Calculated properties

When triclinic C14H14Br2O2Se (space group #2) is calculated with r2SCAN+rVV10, the ⟨V_Bader⟩(C) is 10.3 Å^3, the ⟨V_Bader⟩(H) is 6.4 Å^3, the ⟨V_Bader⟩(O) is 14.7 Å^3, the ⟨V_Bader⟩(Se) is 18.8 Å^3 and the ⟨V_Bader⟩(Br) is 37.8 Å^3.

When triclinic TlPuGeO5 (space group #2) is calculated with r²SCAN, the effective mass of holes at 2° to the b-axis is 4.4 m_e and the valence-band hole effective mass at an angle of 18° to the reciprocal axis c* is 18 m_e.

When hexagonal CaVGe3 (space group #194) is calculated with r²SCAN, the V 3d orbital occupancy per atom is 4.0, the barycentre of the filled part of the V 3d band referenced to the Fermi energy is -1.89 eV, the Ge 4s orbital occupancy per atom is 1.5, the barycentre of the filled part of the Ge 4s band referenced to the Fermi energy is -8.75 eV, the Ge 4p orbital occupancy per atom is 3.1 and the barycentre of the filled part of the Ge 4p band referenced to the Fermi energy is -3.07 eV.

We ran HSE06 on triclinic C10H18O3 (space group #2) and found that its calculated band gap is 6.76 eV.

When Ba3PTe (space group P21/m) is calculated with r2SCAN+rVV10, the K0 is 28 GPa.

When monoclinic Rb2NiAuO4 (space group #8) is calculated with r2SCAN+U, the ⟨μ_spin(Ni)⟩ including induced moments is 1 μB.

When monoclinic InNp2F8 (space group #12) is calculated with HSE06, the calculated band gap is 0.28 eV.

We ran r2SCAN+U on cubic Cu3MgNi4O12 (space group #204) and found that its dNN(Cu–O) is 1.85 Å, its dNN(Ni–O) is 1.90 Å and its dNN(Mg–O) is 2.49 Å.

When trigonal AgPt2S3 (space group #164) is calculated with r²SCAN, the me* (DOS) is 1.1 m_e, the effective density of states for electrons at room temperature is 3.1e+19 cm^-3, the energy difference between the first and second conduction bands is 1.15 eV, the effective mass of a hole (m*h) is 0.77 m_e, the hole density-of-states effective mass is 1.9 m_e and the effective density of states in the valence band at room temperature is 6.4e+19 cm^-3.

When hexagonal PrZnSn (space group #194) is calculated with r²SCAN, the plasma frequency is 2.12 eV, the Fermi velocity vF (rms) is 4.77 ×10⁵ m/s, the ρλ is 55.4 ×10⁻¹⁶ Ω m², the ħω_p,min is 1.40 eV, the largest principal value of ωp is 2.40 eV and the resistivity × MFP along the best axis is 45.1 ×10⁻¹⁶ Ω m².

We ran r2SCAN+rVV10 on monoclinic Y5HfSb6 (space group #12) and found that its real part of the dielectric function at 633 nm is 9.9 and its imaginary part of the relative permittivity at 633 nm is 13.

We ran r2SCAN+rVV10 on monoclinic HgAuAsS3 (space group #9) and found that its mean Bader effective charge QB of Hg is 0.56 e, its mean Bader effective charge QB of Au is 0.18 e, its mean Bader effective charge QB of As is 0.86 e and its mean Bader effective charge QB of S is -0.53 e.

We ran r²SCAN on tetragonal ZrNbAl2 (space group #123) and found that its width of the photon-energy range with hyperbolic dispersion is 0.00 eV and its interband ε2 averaged over 800–2500 nm is 32.

When triclinic PbV2(P2O7)2 (space group #2) is calculated with r2SCAN+U, the effective density of states in the valence band at room temperature is 2.3e+20 cm^-3, the spacing between the uppermost valence band and the next one of like spin is 0.12 eV and the E_VBM − E_VBM(opposite spin) is 1.87 eV.

We ran r²SCAN on Ba2Ag4Zn3Sn (space group P-4m2) and found that its K0 is 52 GPa.

When kurgantaite (SrCaB5O9Cl·H2O) is calculated with r²SCAN, the stiffness matrix element C24 is 11.0 GPa, the stiffness matrix element C25 is -6.9 GPa, the stiffness matrix element C26 is -12.9 GPa, the stiffness matrix element C34 is 6.0 GPa, the stiffness matrix element C35 is -12.1 GPa and the stiffness matrix element C36 is 1.9 GPa.

We ran r2SCAN+rVV10 on CsAgCu2Cl4 (space group I222) and found that its Cs 5p orbital occupancy per atom is 6.0, its occupied Cs 5p band center relative to the valence band maximum is -7.77 eV, its Ag 4d orbital occupancy per atom is 9.9, its occupied Ag 4d band center relative to the valence band maximum is -2.68 eV, its Cu 3d orbital occupancy per atom is 9.7 and its occupied Cu 3d band center relative to the valence band maximum is -1.19 eV.

We ran r2SCAN+rVV10 shifted to the HSE06 gap on rhombohedral ZnMnTeSe (space group #160) and found that its refractive index in the long-wavelength limit is 2.55, its electronic dielectric constant is 6.50, its n at 589 nm is 2.76, its Δn (long-wavelength limit) is 0.033, its optical anisotropy Δn (589 nm) is 0.037 and its absorption threshold for vertical transitions at α = 1 μm⁻¹ is 2.81 eV.

When monoclinic Ca2TiNbN4 (space group #10) is calculated with r²SCAN, the magnitude of CQ(Nb) is 14.7 MHz and the highest NQR transition frequency for Nb is 2.35 MHz.

We ran r²SCAN on monoclinic ordered PbZr0.8Ti0.2O3 (space group #8) and found that its stiffness matrix element C44 is 66.2 GPa, its stiffness matrix element C55 is 67.2 GPa, its stiffness matrix element C66 is 35.7 GPa, its stiffness matrix element C15 is 4.6 GPa, its stiffness matrix element C25 is 10.0 GPa and its stiffness matrix element C35 is 19.2 GPa.

We ran r2SCAN+rVV10 on Fr5TlCl6 (space group C2/m) and found that its E_above_hull is 54 meV atom⁻¹, its ρ is 5.07 g cm⁻³ and its formation enthalpy with spin-orbit coupling is -2.023 eV atom⁻¹.

When tetragonal MnMoO4 (space group #82) is calculated with r2SCAN+U+rVV10, the Mn 3d orbital occupancy per atom is 5.1, the occupied Mn 3d band center relative to the valence band maximum is -1.71 eV, the Mo 4d orbital occupancy per atom is 3.4, the occupied Mo 4d band center relative to the valence band maximum is -4.66 eV, the O 2p orbital occupancy per atom is 4.9 and the occupied O 2p band center relative to the valence band maximum is -3.07 eV.

When tetragonal LaPt2CuZn (space group #119) is calculated with r²SCAN, the C_abs/V of a small sphere in water (400–700 nm) is 16 μm²/μm³ and the C_abs/V of a small sphere in water (700–1350 nm) is 6.9 μm²/μm³.

When orthorhombic NaMg2AlTe4 (space group #31) is calculated with r2SCAN+rVV10, the Vzz at the Na nucleus is -0.27 ×10²¹ V/m², the EFG asymmetry parameter η at the Na site is 0.88, the magnitude of CQ(Na) is 0.673 MHz, the highest NQR transition frequency for Na is 0.377 MHz, the Vzz at the Mg nucleus is 0.34 ×10²¹ V/m² and the EFG asymmetry parameter η at the Mg site is 0.45.